Compound & Space group & System & Theory & Remark & ΔE$_{sub}$ [eV] \\
\hline
TiB & Pnma & Al substituting for B, 1 in 16 & HSE & - & 3.1 \\
Rb$_{2}$LiAsO$_{4}$ & Cmc2$_{1}$, No. 36 & $\mathrm{F_{O}}$ defect (site 3 of 3), 1 in 24 & LDA & doubtful: it includes the strain energy of another functional's geometry & 0.4 \\
In$_{5}$GaAs$_{4}$Sb$_{2}$ & Pmm2, No. 25 & $\mathrm{Sn_{In}}$ defect (site 1 of 5), 1 in 10 & PET-OMat-S (machine-learned potential) & - & 0.5 \\
AgZn$_{2}$GaSe$_{4}$ & Pm, No. 6 & $\mathrm{Ge_{Ga}}$ defect, 1 in 4 & PET-OMat-S (machine-learned potential) & - & 1.1 \\
RuPt$_{9}$Pd$_{2}$ & P4/mmm, No. 123 & $\mathrm{Cu_{Pt}}$ defect (site 1 of 4), 1 in 18 & GGA-PBEsol & - & 0.0 \\
ZrTiTe$_{4}$ & P2/m, No. 10 & $\mathrm{S_{Te}}$ defect (next to 1 Ti and 2 Zr), 1 in 16 & MACE-MPA-0 (machine-learned potential) & doubtful: it includes the strain energy of another functional's geometry & -0.9 \\
MgTi & P4/nmm, No. 129 & $\mathrm{Sn_{Mg}}$ defect, 1 in 18 & r2SCAN+rVV10 & doubtful: it includes the strain energy of another functional's geometry & -0.7 \\
Te$_{2}$O$_{3}$F$_{2}$ & P$\bar{1}$, No. 2 & $\mathrm{Se_{O}}$ defect (site 3 of 3), 1 in 12 & MACE-MPA-0+D3(BJ) (machine-learned potential) & - & 3.6 \\
KAg$_{2}$AlF$_{6}$ & R$\bar{3}$, No. 148 & $\mathrm{Ca_{K}}$ defect, 1 in 4 & GGA-PBEsol & - & -1.8 \\
Si$_{2}$CN$_{4}$ & Pc, No. 7 & $\mathrm{Se_{Si}}$ defect, 1 in 8 & HSE & doubtful: the cell isn't fully relaxed & 7.0 \\
Au$_{5}$In$_{6}$Sb$_{4}$ & P1, No. 1 & $\mathrm{Pb_{In}}$ defect (site 5 of 6), 1 in 12 & r²SCAN & - & 0.3 \\
Sn3Si5C6Ge2 & P1 & Pb substituting for Si (site 5 of 5), 1 in 10 & SOGGA & doubtful: it includes the strain energy of another functional's geometry & 1.5 \\
Ti$_{3}$Pd$_{5}$ & P4/mmm, No. 123 & $\mathrm{Y_{Pd}}$ defect (next to 5 Pd and 5 Ti), 1 in 20 & HSE & - & 1.6 \\
Sc$_{2}$In$_{3}$GaN$_{6}$ & P3m1, No. 156 & $\mathrm{Hg_{In}}$ defect (site 1 of 3), 1 in 9 & LDA & doubtful: it includes the strain energy of another functional's geometry & 3.1 \\
Mg2Hf2Pt3 & R3m & Pb substituting for Mg (13-fold site), 1 in 8 & PET-MAD-S 1.6 (machine-learned potential) & - & 1.6 \\
K$_{2}$Pb$_{2}$AsSb & P3m1, No. 156 & $\mathrm{Se_{Sb}}$ defect, 1 in 4 & PET-MAD-S 1.6 (machine-learned potential) & - & -0.8 \\
InGa$_{3}$P$_{3}$As & R3m, No. 160 & $\mathrm{Sb_{As}}$ defect, 1 in 4 & mBEEF & doubtful: it includes the strain energy of another functional's geometry & 1.1 \\
Zn$_{2}$In$_{3}$ & P6$_{3}$/mmc, No. 194 & $\mathrm{Al_{In}}$ defect (10-fold site), 1 in 18 & r²SCAN & - & 0.3 \\
Sr4SnO6 & R-3c & Sb substituting for Sn, 1 in 4 & MS-B86bl & doubtful: it includes the strain energy of another functional's geometry & 1.7 \\
Y$_{4}$AsSe$_{3}$ & I4/mmm, No. 139 & $\mathrm{N_{Se}}$ defect (site 1 of 2), 1 in 12 & SOGGA11 & doubtful: it includes the strain energy of another functional's geometry & 2.1 \\
CaYPd$_{5}$Ge$_{2}$ & P4/mmm, No. 123 & $\mathrm{Al_{Ge}}$ defect, 1 in 8 & r2SCAN+SOC & - & -0.2 \\
K$_{2}$Na$_{2}$ThO$_{4}$ & C2/m, No. 12 & $\mathrm{Ba_{K}}$ defect, 1 in 6 & r2SCAN+D4 & - & -0.9 \\
Ge2Sb4S3Te5 & Cm & In substituting for Ge (site 2 of 2), 1 in 6 & HSE & doubtful: it includes the strain energy of another functional's geometry & -0.5 \\
MgZrRhIn & F$\bar{4}$3m, No. 216 & $\mathrm{Hf_{Zr}}$ defect, 1 in 16 & PET-MAD-S 1.6 (machine-learned potential) & - & 0.3 \\
In2Si2O7 & C2/m & B substituting for Si, 1 in 8 & HSE & - & 4.4 \\
double perovskite Ba$_{2}$YSbO$_{6}$ & - & $\mathrm{Ti_{Y}}$ defect, 1 in 4 & GGA-PBEsol & - & 2.6 \\
Cu3In & P63/mmc & Mg substituting for In, 1 in 6 & r²SCAN & - & -0.1 \\
InGaAsSb & P3m1 & Cd substituting for In, 1 in 9 & PET-OMAD-S (machine-learned potential) & - & 0.4 \\
Ba$_{6}$Ni$_{5}$O$_{15}$ & R32, No. 155 & $\mathrm{As_{Ni}}$ defect (site 2 of 3), 1 in 5 & SCAN+rVV10 & doubtful: it includes the strain energy of another functional's geometry & -1.7 \\
Ta$_{2}$Sn & I4/mmm, No. 139 & $\mathrm{Ti_{Ta}}$ defect, 1 in 18 & r²SCAN & - & -0.5 \\
Cs2Ni3S4 & P63/mmc & Li substituting for Ni, 1 in 12 & GGA-PBEsol & - & -0.4 \\
Zr$_{2}$TaNb$_{3}$N$_{6}$ & Pm, No. 6 & $\mathrm{O_{N}}$ defect (next to 3 Nb and 3 Zr), 1 in 12 & MACE-MPA-0 (machine-learned potential) & - & -1.1 \\